First-principles data

1. LiAg2NbSe3S (Cm): vdW-DF3-opt1 V/N 27.5 Å3/atom
2. InAgSeS (Pm): LDA (remark: doubtful: it includes the strain energy of another functional's geometry) ΔH_mix relative to AgInS2 (Pmn21) and AgInSe2 (Pmn21) 3.073 meV/atom
3. Ag5In (C2/m): mBEEF (remark: doubtful: it includes the strain energy of another functional's geometry) formation energy from the elements -0.04 eV per atom
4. Al3InSbAs3 (Pm), on the lattice of InGa3SbAs3: PBEsol (remark: without LO-TO splitting) ω_max(Γ) 352 cm-1
5. Al2Ru3Si (P4/mmm): LDA electronic DOS in a window of about ±0.2 eV centered on the Fermi energy 0.599 states/eV per atom
6. TaTiCN (P31m): PET-OMat-S (machine-learned potential) formation energy from the elements -0.75 eV per atom
7. Co5Mn (P-62m): PBEsol+SOC (remark: doubtful) electronic DOS in a window of about ±0.2 eV centered on the Fermi energy 1.211 states/eV per atom, maximum local spin moment 2.017 μB, largest orbital moment magnitude on any atom 0.049 μB
8. VTiSiC3 (P3m1), at 3 GPa: r2SCAN (remark: without LO-TO splitting) ω_max(Γ) 807 cm-1
9. Cs2TeS2 (Cmc21): HSE06 V/N 38.0 Å3/atom
10. 1T-SnS2, -0.8% biaxial strain in the (10-10) plane: LDA V/N 21.4 Å3/atom
11. Pd4Mn4Ge (I4/mmm): PET-OMat-S (machine-learned potential) (remark: not the ground state) V/N 14.9 Å3/atom
12. AlPtNb6 (Pm-3): PET-MAD-S 1.6 (machine-learned potential) softest optical mode frequency at q = 0 (negative if unstable) 85.17 cm-1
13. VZr2HfN4 (P2/m), on the lattice of HfZr2TaN4: HSE06 electronic DOS in a window of about ±0.2 eV centered on the Fermi energy 0.186 states/eV per atom, spin polarization near EF -31.22 %, maximum local spin moment 2.064 μB
14. HgCdSTe (R3m): PET-MAD-S 1.6 (machine-learned potential) softest optical mode frequency at q = 0 (negative if unstable) 24.72 cm-1
15. IrV2C (R3m): PBEsol electronic DOS in a window of about ±0.2 eV centered on the Fermi energy 0.584 states/eV per atom, average electron speed at the Fermi level 3.083 10⁵ m/s, Voigt–Reuss–Hill shear modulus 160.0 GPa, Hill-averaged Young's modulus 406.6 GPa, elastic constant C11 514.5 GPa, elastic constant C12 180.8 GPa
16. PbAlO3 (P-31m), -0.5% uniaxial strain along [11-20]: HSE06 computed band gap Eg 1.46 eV